Calculations on TiSe (Pnma) (-2.4% biaxial strain in the (001) plane) with DFT-r2SCAN yield a calculated band gap of 0.00 eV.
With HISS, we obtain for CS₂ (Pbcn) (remark: doubtful) a mean electron effective mass of 1.45 electron masses.
With DFT-PBEsol, we obtain for Ti₅ScN₆ (C2/m) (under 8 GPa) a density of states within about 0.4 eV of the Fermi level of 0.361 states/eV per atom.
With DFT-PBEsol, we obtain for CdGa2SiAs4 (I-42m) a formation energy of -0.20 eV per atom.